[DFT-PBEsol] PbSnS2 (space group Pmmn, #59): heat of formation = -0.51 eV atom⁻¹
[vdW-DF2] Y3Zn2Si4 (space group C2/m, #12) (remark: doubtful: it includes the strain energy of another functional's geometry): heat of formation = -0.44 eV atom⁻¹
[DFT-PBEsol] CrRh5 (space group Cmmm, #65): heat of formation = -0.09 eV atom⁻¹
[DFT (LDA)] HgZn2SSe2 (space group Cm, #8) (remark: doubtful: it includes the strain energy of another functional's geometry): heat of formation = -0.55 eV atom⁻¹
[DFT-r2SCAN] IrGeP (space group Pmn2_1, #31): heat of formation = -0.54 eV atom⁻¹
[DFT-r2SCAN] Sr3Mg2As4 (space group C2/m, #12): heat of formation = -1.18 eV atom⁻¹
[PBEsol+D3(BJ)] Cd5Hg3Te8 (space group P-4) (remark: doubtful: it includes the strain energy of another functional's geometry): heat of formation = -0.18 eV atom⁻¹
[RPA@r2SCAN] ordered Mg0.5Zn0.5GaAlO4 (space group Imm2, #44) (remark: doubtful: it includes the strain energy of another functional's geometry): heat of formation = -2.71 eV atom⁻¹
[DFT-r2SCAN] Mn2FeAl3 (space group P4/mmm) (remark: doubtful: it includes the strain energy of another functional's geometry): heat of formation = -0.23 eV atom⁻¹
[PET-OMat-S (machine-learned potential)] Ta2Nb2C5 (space group Cm, #8): heat of formation = -0.14 eV atom⁻¹
[DFT-r2SCAN] Ti2MnFe (space group P4/mmm, #123) (remark: doubtful): heat of formation = -0.19 eV atom⁻¹
[DFT-HSE06] Rh3NiGa2 (space group P-3m1, #164) (remark: doubtful: it includes the strain energy of another functional's geometry): heat of formation = -0.79 eV atom⁻¹
[DFT-r2SCAN] Sc3RuAl3Sn2 (space group P-62m, #189): heat of formation = -0.70 eV atom⁻¹
[DFT (LDA)] MoRhPt (space group I4mm, #107) (remark: doubtful: it includes the strain energy of another functional's geometry): heat of formation = -0.27 eV atom⁻¹
[DFT-HSE06] LiSrP (space group P63/mmc): heat of formation = -1.09 eV atom⁻¹
[DFT (LDA)] GaAl2PAs2 (space group Immm, #71) (remark: doubtful: it includes the strain energy of another functional's geometry): heat of formation = -0.21 eV atom⁻¹
[PET-OMat-S (machine-learned potential)] In2SnBr2I2 (space group C2/m): heat of formation = -0.72 eV atom⁻¹
[MS-B86bl] Li6TaNbO8 (space group P-1) (remark: doubtful: it includes the strain energy of another functional's geometry): heat of formation = -2.32 eV atom⁻¹
[DFT-HSE06] BaYCo4P4 (space group P4/mmm, #123) (remark: doubtful: it includes the strain energy of another functional's geometry): heat of formation = -0.75 eV atom⁻¹
[DFT-r2SCAN] Zr4Ta2NiGe2 (space group Amm2): heat of formation = -0.44 eV atom⁻¹
[PET-OMat-S (machine-learned potential)] VNi3RuSi3 (space group I2_12_12_1, #24): heat of formation = -0.39 eV atom⁻¹
[r2SCAN+SOC] Ca2Pd3 (space group P4/mbm, #127) (remark: doubtful: it includes the strain energy of another functional's geometry): heat of formation = -0.63 eV atom⁻¹
[SCAN+rVV10] Ga4B2As5Sb (space group P3m1, #156): heat of formation = -0.01 eV atom⁻¹
[DFT-r2SCAN] SrPbCu4O6 (space group C2/m, #12): heat of formation = -1.18 eV atom⁻¹
[DFT-r2SCAN] Na2PtS2 (space group Immm): heat of formation = -1.03 eV atom⁻¹
[rMS-RPBEl] Sn5Pb3S2Se2Te4 (space group I4mm, #107) (remark: doubtful: it includes the strain energy of another functional's geometry): heat of formation = -0.29 eV atom⁻¹
[PET-OMAD-S (machine-learned potential)] HfTi3N (space group Amm2, #38): heat of formation = -0.80 eV atom⁻¹
[SevenNet-l3i5 (machine-learned potential)] ScFe2SiC (space group Cmcm): heat of formation = -0.57 eV atom⁻¹
[MS0] ordered W0.8Mo0.2S1.2Te0.8 (space group Cm, #8) (remark: doubtful: it includes the strain energy of another functional's geometry): heat of formation = -0.49 eV atom⁻¹
[DFT-r2SCAN] Ga4Al2PSb5 (space group R3): heat of formation = -0.24 eV atom⁻¹
[SevenNet-0 (machine-learned potential)] Ba2Hf3O8 (space group C2/m): heat of formation = -3.39 eV atom⁻¹
[DFT (LDA)] AgPbSeF (space group P4/nmm, #129) (remark: doubtful: it includes the strain energy of another functional's geometry): heat of formation = -1.10 eV atom⁻¹